Calculated properties

Within LDA, Zr-substituted perovskite SrTiO3 (1 Zr on Ti sites per 4 formula units) (stress-free, space group P1, pseudocubic axes a ≤ b ≤ c) (remark: the same calculation in r2SCAN+rVV10 missed its lab check; the cell is polar, so this may be a frozen ferroelectric's response; omits the quantum motion that keeps real SrTiO3 non-polar) is found to have a soft-mode frequency along the a axis of 35 1/cm, a frequency of the soft mode polarized along b of 84 1/cm, a soft-mode frequency ωs in the c direction of 45 1/cm, a ratio of the soft-mode dielectric strength to the ionic permittivity along a of 0.33, a Δε_soft/ε_ion along b of 0.75 and a fraction of the c-axis ionic permittivity due to the soft mode of 0.15.
Within PBEsol, LaAlO3 crystallized in a perovskite lattice (pseudomorphic (110) layer, equibiaxial strain 0%, crystal symmetry C2/c, pseudocubic axis convention a ≤ b) (remark: the same calculation in r2SCAN+rVV10 missed its lab check; its symmetry isn't settled; r2SCAN+rVV10 missed a lab check of how strain shifts anatase's soft mode) is found to have a soft-mode frequency along the a axis of 160 1/cm, a frequency of the soft mode polarized along b of 160 1/cm, a soft-mode frequency ωs in the c direction of 160 1/cm, a ratio of the soft-mode dielectric strength to the ionic permittivity along a of 0.33, a Δε_soft/ε_ion along b of 0.33 and a fraction of the c-axis ionic permittivity due to the soft mode of 0.30.
Within PBEsol, a perovskite (SrTiO3)_4 cell with Nd occupying 2 of the Sr positions and 1 more left vacant (lowest-energy configuration found, zero stress, space group Cm, pseudocubic axes with a ≤ b ≤ c) (remark: the same calculation in r2SCAN+rVV10 missed its lab check; the cell is polar, so this may be a frozen ferroelectric's response; omits the quantum motion that keeps real SrTiO3 non-polar) is found to have a soft-mode frequency along the a axis of 49 1/cm, a frequency of the soft mode polarized along b of 131 1/cm, a soft-mode frequency ωs in the c direction of 71 1/cm, a ratio of the soft-mode dielectric strength to the ionic permittivity along a of 0.86, a Δε_soft/ε_ion along b of 0.29 and a fraction of the c-axis ionic permittivity due to the soft mode of 0.27.
Within r2SCAN+rVV10, rutile TiO2 with 1 Bi for Ti and 1 F for O in 8 formula units (lowest arrangement found, stress-free, space group Cm, the ideal rutile cell's axes a ≤ b) (remark: this method missed its lab check; undoped rutile TiO2 comes out much too soft) is found to have a soft-mode frequency along the a axis of 210 1/cm, a frequency of the soft mode polarized along b of 210 1/cm, a soft-mode frequency ωs in the c direction of 143 1/cm, a ratio of the soft-mode dielectric strength to the ionic permittivity along a of 0.50, a Δε_soft/ε_ion along b of 0.50 and a fraction of the c-axis ionic permittivity due to the soft mode of 0.16.
Within r2SCAN+rVV10, anatase-type TiO2 ((100) film at +3% biaxial strain, space group Imma, the ideal anatase cell's axes) (remark: this method missed its lab check; r2SCAN+rVV10 missed a lab check of how strain shifts anatase's soft mode) is found to have a soft-mode frequency along the a axis of 287 1/cm, a frequency of the soft mode polarized along b of 157 1/cm, a soft-mode frequency ωs in the c direction of 319 1/cm, a ratio of the soft-mode dielectric strength to the ionic permittivity along a of 0.70, a Δε_soft/ε_ion along b of 0.96 and a fraction of the c-axis ionic permittivity due to the soft mode of 0.98.
Within r2SCAN+rVV10, Ba-substituted perovskite SrTiO3 (3 Ba on Sr sites per 4 formula units) (lowest arrangement found, (001) film at +1% biaxial strain, space group Pmm2, pseudocubic axes a ≤ b) (remark: this method missed its lab check; for one orientation of the dopants; the cell is polar, so this may be a frozen ferroelectric's response; r2SCAN+rVV10 missed a lab check of how strain shifts anatase's soft mode; omits the quantum motion that keeps real SrTiO3 non-polar) is found to have a soft-mode frequency along the a axis of 164 1/cm, a frequency of the soft mode polarized along b of 164 1/cm, a soft-mode frequency ωs in the c direction of 76 1/cm, a ratio of the soft-mode dielectric strength to the ionic permittivity along a of 0.16, a Δε_soft/ε_ion along b of 0.16 and a fraction of the c-axis ionic permittivity due to the soft mode of 0.97.
Within PBEsol, TiO2 with a rutile-type crystal structure ((101) film strained 50% of the way to the lattice of MoO2, space group P1, the ideal rutile cell's axes) (remark: the same calculation in r2SCAN+rVV10 missed its lab check; r2SCAN+rVV10 missed a lab check of how strain shifts anatase's soft mode; undoped rutile TiO2 comes out much too soft) is found to have a soft-mode frequency along the a axis of 92 1/cm, a frequency of the soft mode polarized along b of 103 1/cm, a soft-mode frequency ωs in the c direction of 92 1/cm, a ratio of the soft-mode dielectric strength to the ionic permittivity along a of 0.35, a Δε_soft/ε_ion along b of 0.39 and a fraction of the c-axis ionic permittivity due to the soft mode of 0.77.
Within PBEsol, Zn/La co-doped SrTiO3 perovskite (1 Zn replacing Ti and 2 La replacing Sr per 8 f.u.) (most stable configuration found, fully relaxed, P1 symmetry, pseudocubic a ≤ b ≤ c) (remark: the same calculation in r2SCAN+rVV10 missed its lab check; the cell is polar, so this may be a frozen ferroelectric's response; omits the quantum motion that keeps real SrTiO3 non-polar) is found to have a soft-mode frequency along the a axis of 129 1/cm, a frequency of the soft mode polarized along b of 95 1/cm, a soft-mode frequency ωs in the c direction of 63 1/cm, a ratio of the soft-mode dielectric strength to the ionic permittivity along a of 0.23, a Δε_soft/ε_ion along b of 0.19 and a fraction of the c-axis ionic permittivity due to the soft mode of 0.11.
Within PBEsol, Zr-substituted perovskite SrTiO3 (7 Zr on Ti sites per 8 formula units) (single SQS realization in space group P-1, no external stress, a ≤ b ≤ c in the pseudocubic frame) (remark: the same calculation in r2SCAN+rVV10 missed its lab check; omits the quantum motion that keeps real SrTiO3 non-polar) is found to have a soft-mode frequency along the a axis of 74 1/cm, a frequency of the soft mode polarized along b of 62 1/cm, a soft-mode frequency ωs in the c direction of 81 1/cm, a ratio of the soft-mode dielectric strength to the ionic permittivity along a of 0.20, a Δε_soft/ε_ion along b of 0.31 and a fraction of the c-axis ionic permittivity due to the soft mode of 0.25.
Within PBEsol, a rutile TiO2/GeO2 (110) superlattice (1 and 3 cation planes in turn, stress-free, space group Pmm2, the ideal rutile cell's axes a ≤ b) (remark: the same calculation in r2SCAN+rVV10 missed its lab check; functionals disagree on whether it's polar; the cell is polar, so this may be a frozen ferroelectric's response; undoped rutile TiO2 comes out much too soft) is found to have a soft-mode frequency along the a axis of 260 1/cm, a frequency of the soft mode polarized along b of 260 1/cm, a soft-mode frequency ωs in the c direction of 86 1/cm, a ratio of the soft-mode dielectric strength to the ionic permittivity along a of 0.31, a Δε_soft/ε_ion along b of 0.31 and a fraction of the c-axis ionic permittivity due to the soft mode of 0.53.
PbTiO3 crystallized in a perovskite lattice (orthorhombic Amm2 film, (001) epitaxy, isotropic in-plane strain 0%, pseudocubic b ≥ a) was studied in PBEsol (remark: the same calculation in r2SCAN+rVV10 missed its lab check; the cell is polar, so this may be a frozen ferroelectric's response; r2SCAN+rVV10 missed a lab check of how strain shifts anatase's soft mode), where its soft-mode frequency along the a axis equals 40 1/cm, its frequency of the soft mode polarized along b equals 40 1/cm, its soft-mode frequency ωs in the c direction equals 56 1/cm, its ratio of the soft-mode dielectric strength to the ionic permittivity along a equals 0.90, its Δε_soft/ε_ion along b equals 0.90 and its fraction of the c-axis ionic permittivity due to the soft mode equals 0.85.
a (001)-stacked superlattice of perovskite-structured SrTiO3 and LaAlO3 (1/1 cation-plane stacking, stress-free, P4bm, pseudocubic a ≤ b) was studied in LDA (remark: the same calculation in r2SCAN+rVV10 missed its lab check; omits the quantum motion that keeps real SrTiO3 non-polar), where its soft-mode frequency along the a axis equals 162 1/cm, its frequency of the soft mode polarized along b equals 162 1/cm, its soft-mode frequency ωs in the c direction equals 188 1/cm, its ratio of the soft-mode dielectric strength to the ionic permittivity along a equals 0.37, its Δε_soft/ε_ion along b equals 0.37 and its fraction of the c-axis ionic permittivity due to the soft mode equals 0.30.
Within PBEsol, Al-substituted anatase TiO2 with 2 Al on the Ti sublattice and 1 vacancy on the O sublattice per 16 f.u. (lowest in energy of the arrangements tried, relaxed to σij = 0, P2/m space group, indexed on the ideal anatase cell with a ≤ b) (remark: the same calculation in r2SCAN+rVV10 missed its lab check) is found to have a soft-mode frequency along the a axis of 198 1/cm, a frequency of the soft mode polarized along b of 144 1/cm, a soft-mode frequency ωs in the c direction of 311 1/cm, a ratio of the soft-mode dielectric strength to the ionic permittivity along a of 0.12, a Δε_soft/ε_ion along b of 0.12 and a fraction of the c-axis ionic permittivity due to the soft mode of 0.17.
(Al, F) co-doped rutile TiO2 with 1 Al replacing Ti and 1 F replacing O in 8 formula units (fully strained (110) epilayer on RuO2, lowest-energy configuration sampled, SG Cm, axes as in ideal rutile, a ≤ b) was studied in LDA (remark: the same calculation in r2SCAN+rVV10 missed its lab check; the cell is polar, so this may be a frozen ferroelectric's response; r2SCAN+rVV10 missed a lab check of how strain shifts anatase's soft mode; undoped rutile TiO2 comes out much too soft), where its soft-mode frequency along the a axis equals 57 1/cm, its frequency of the soft mode polarized along b equals 57 1/cm, its soft-mode frequency ωs in the c direction equals 107 1/cm, its ratio of the soft-mode dielectric strength to the ionic permittivity along a equals 0.24, its Δε_soft/ε_ion along b equals 0.24 and its fraction of the c-axis ionic permittivity due to the soft mode equals 0.67.
(La, Cl) co-doped rutile TiO2 with 2 La replacing Ti and 2 Cl replacing O in 8 formula units (energetically most favorable arrangement found, stress-free (P1), referred to the ideal rutile cell with a ≤ b) was studied in r2SCAN+rVV10 (remark: this method missed its lab check; the rutile cell is probably only metastable; the rutile cell is partly reconstructed; undoped rutile TiO2 comes out much too soft), where its soft-mode frequency along the a axis equals 125 1/cm, its frequency of the soft mode polarized along b equals 125 1/cm, its soft-mode frequency ωs in the c direction equals 142 1/cm, its ratio of the soft-mode dielectric strength to the ionic permittivity along a equals 0.13, its Δε_soft/ε_ion along b equals 0.14 and its fraction of the c-axis ionic permittivity due to the soft mode equals 0.13.
Within PBEsol, rutile-structured TiO2 with 2 gallium substituted for titanium and 1 missing oxygen atom per 8 formula units ((001) film at a biaxial strain of 0%, lowest-energy atomic arrangement found, space group P1, ideal rutile basis with a ≤ b) (remark: the same calculation in r2SCAN+rVV10 missed its lab check; functionals disagree on whether it's polar; the cell is polar, so this may be a frozen ferroelectric's response; r2SCAN+rVV10 missed a lab check of how strain shifts anatase's soft mode; undoped rutile TiO2 comes out much too soft) is found to have a soft-mode frequency along the a axis of 61 1/cm, a frequency of the soft mode polarized along b of 61 1/cm, a soft-mode frequency ωs in the c direction of 135 1/cm, a ratio of the soft-mode dielectric strength to the ionic permittivity along a of 0.16, a Δε_soft/ε_ion along b of 0.35 and a fraction of the c-axis ionic permittivity due to the soft mode of 0.23.